| compound | space group | method | average distance from the S site to its 3 nearest neighbors [Å] |
|---|---|---|---|
| PtTaS<sub>4</sub> | P2/m, no. 10 | PBE+D3(BJ) | 2.446 |
| ordered Sn<sub>0.25</sub>Si<sub>0.5</sub>Ge<sub>0.25</sub>S<sub>2</sub> | P2, no. 3 | GGA-PBEsol | 2.608 |
| HfPtS4 | P2/m | PBE+D3(BJ) | 2.478 |
| VPtS4 | P2/m | PBE+D3(BJ) | 2.383 |